{"formula": "(100)-oriented CoNi₂Si₆ surface", "sg": "I4/mmm, #139", "case": "5.7 Å thick film", "xc": "GGA-PBEsol", "nearest-neighbor distance averaged over all atoms [Å]": 2.299, "geometric slab thickness excluding atomic radii [Å]": 3.908, "shortest interatomic distance d_min [Å]": 2.265}